an adatom of Cl on free-standing monolayer GeS (puckered) / HSE06 (remark: such values missed their lab check) / (1+/1-) CTL above the VBM: 1.08 eV / (1+/1-) CTL below the CBM: 1.38 eV / position of the +1/-1 defect transition level relative to E_vac: -4.52 eV
monoclinic zirconia (P2₁/c, #14), substitutional Sr impurity at the Zr site (SrZr), in its lowest form at each charge / HSE06 (remark: not checked against measurements) / relaxation volume ΔV_rel of the -2 charge state, Fermi energy at the valence band edge: 13.4 Å3 / relaxation volume for q = -2, EF at the CBM: 14.6 Å3 / strain derivative of the defect formation energy, dE_f/dε, for biaxial tension in the (001) plane, q = -2, EF at the VBM: -321 meV/% / formation energy change per unit tensile strain under [100] uniaxial stress, q = -2, EF at the valence band maximum: -145 meV/%